Computed values

Calculations on Ru2Ir4CoCu [C222] with PBEsol (remark: doubtful) yield a net magnetic moment μ of 0.04 μB/atom.